First-principles data

B3LYP-D4/C-PCM with no outer waters gives aqueous [Ce(C4H4O6)(H2O)6]⁺ (dodecahedral, doublet, ligand bound by 2 carboxyl O, protonated at alcohol O ×2; ligand, in any protonation state: L-tartrate) a length of the O–H bond to the most positive H atom of 0.971 angstrom, a zero point energy E$_{ZP}$ of 613.2 kJ/mol and a coordination number of Ce of 8.

B3LYP-D4/C-PCM with no outer waters predicts that [Ti(C$_{2}$H$_{5}$O$_{2}$)(OH)$_{3}$]⁰(aq) (distorted trigonal bipyramidal, singlet, ligand bound by 1 alcohol O and 1 alcohol OH, protonated at coordinated alcohol O; ligand, in any protonation state: ethylene glycol) has a length of the O–H bond to the most positive H atom of 0.970 angstrom, a zero point energy E$_{ZP}$ of 297.1 kJ/mol and a coordination number of Ti of 5.

B3LYP-D4/C-PCM with no outer waters gives aqueous [Bi(NH3)3(H2O)3]³⁺ (roughly octahedral, singlet) a length of the O–H bond to the most positive H atom of 0.972 angstrom, a zero point energy E$_{ZP}$ of 491.6 kJ/mol and a coordination number of Bi of 6.

B3LYP-D4/C-PCM with no outer waters predicts that [NbOF$_{4}$(OH)]²⁻(aq) (singlet with an octahedral ligand arrangement) has a length of the O–H bond to the most positive H atom of 0.969 angstrom, a zero point energy E$_{ZP}$ of 59.3 kJ/mol and a coordination number of Nb of 6.

B3LYP-D4/C-PCM with no outer waters predicts that [AlF$_{2}$(H$_{2}$O)$_{4}$]⁺ in aqueous solution (singlet with an octahedral ligand arrangement) has a length of the O–H bond to the most positive H atom of 0.972 angstrom, a zero point energy E$_{ZP}$ of 277.0 kJ/mol and a coordination number of Al of 6.

B3LYP-D4/C-PCM with no outer waters gives [WO$_{2}$(C$_{2}$H$_{4}$NO$_{2}$)(OH)(H$_{2}$O)]⁰(aq) (distorted octahedral, singlet, ligand bound by 1 O on N and 1 carbonyl O, protonated at amide N; ligand, in any protonation state: acetohydroxamate) a length of the O–H bond to the most positive H atom of 0.972 angstrom, a zero point energy E$_{ZP}$ of 295.4 kJ/mol and a coordination number of W of 6.

B3LYP-D4/C-PCM with no outer waters predicts that [Ru(C$_{2}$H$_{6}$O$_{7}$P$_{2}$)(H$_{2}$O)$_{4}$]⁺ in aqueous solution (octahedral, doublet, ligand bound by 2 phosphoryl O, protonated at alcohol O and phosphoryl O ×2; ligand, in any protonation state: 1-hydroxyethane-1,1-diphosphonate) has a length of the O–H bond to the most positive H atom of 0.973 angstrom, a zero point energy E$_{ZP}$ of 554.5 kJ/mol and a coordination number of Ru of 6.

B3LYP-D4/C-PCM with no outer waters predicts that aqueous [CuI(H2O)4]⁺ (square pyramidal, doublet) has a length of the O–H bond to the most positive H atom of 0.974 angstrom, a zero point energy E$_{ZP}$ of 260.2 kJ/mol and a coordination number of Cu of 5.

B3LYP-D4/C-PCM with no outer waters gives [Cu(C$_{6}$H$_{5}$O$_{2}$)(OH)]− in water (linear, singlet, ligand bound by 1 phenolic O, protonated at phenolic O; ligand, in any protonation state: catecholate) a length of the O–H bond to the most positive H atom of 0.977 angstrom, a zero point energy E$_{ZP}$ of 287.6 kJ/mol and a coordination number of Cu of 2.

B3LYP-D4/C-PCM with no outer waters predicts that C$_{6}$H$_{14}$NO$_{4}$⁺ dissolved in water (singlet, protonated at alcohol O ×2, amine N and carboxyl O; ligand, in any protonation state: bicinate) has a length of the O–H bond to the most positive H atom of 0.978 angstrom and a zero point energy E$_{ZP}$ of 570.2 kJ/mol.

B3LYP-D4/C-PCM with no outer waters gives [Ga(NH$_{3}$)$_{5}$(H$_{2}$O)]3+ (solvent: water) (singlet with an octahedral ligand arrangement) a length of the O–H bond to the most positive H atom of 0.972 angstrom, a zero point energy E$_{ZP}$ of 578.0 kJ/mol and a coordination number of Ga of 6.

B3LYP-D4/C-PCM with no outer waters predicts that aqueous [MoO2(C2H4NO2)(OH)(H2O)] (distorted octahedral, singlet, ligand bound by 1 amine N and 1 carboxyl O; ligand, in any protonation state: glycinate) has a length of the O–H bond to the most positive H atom of 0.971 angstrom, a zero point energy E$_{ZP}$ of 301.8 kJ/mol and a coordination number of Mo of 6.

B3LYP-D4/C-PCM with no outer waters gives aqueous [Al(C2H3O3)(H2O)4]²⁺ (octahedral, singlet, ligand bound by 1 alcohol OH and 1 carboxyl O, protonated at coordinated alcohol O; ligand, in any protonation state: glycolate) a length of the O–H bond to the most positive H atom of 0.973 angstrom, a zero point energy E$_{ZP}$ of 417.8 kJ/mol and a coordination number of Al of 6.

B3LYP-D4/C-PCM with no outer waters gives [Si(C$_{6}$H$_{4}$NO$_{2}$)(OH)$_{3}$]⁰(aq) (trigonal bipyramidal, singlet, ligand bound by 1 carboxyl O and 1 ring N; ligand, in any protonation state: picolinate) a length of the O–H bond to the most positive H atom of 0.969 angstrom, a zero point energy E$_{ZP}$ of 364.2 kJ/mol and a coordination number of Si of 5.

B3LYP-D4/C-PCM with no outer waters predicts that [Ga(C$_{3}$H$_{4}$N$_{2}$)(OH)(H$_{2}$O)$_{4}$]²⁺(aq) (octahedral, singlet, ligand bound by 1 ring N, protonated at ring N; ligand, in any protonation state: pyrazole) has a length of the O–H bond to the most positive H atom of 0.973 angstrom, a zero point energy E$_{ZP}$ of 491.0 kJ/mol and a coordination number of Ga of 6.

B3LYP-D4/C-PCM with no outer waters predicts that [La(H$_{2}$PO$_{4}$)(H$_{2}$O)$_{8}$]²⁺(aq) (tricapped trigonal prismatic, singlet, ligand bound by 1 phosphoryl O, protonated at phosphoryl O ×2; ligand, in any protonation state: phosphate) has a length of the O–H bond to the most positive H atom of 0.973 angstrom, a zero point energy E$_{ZP}$ of 601.6 kJ/mol and a coordination number of La of 9.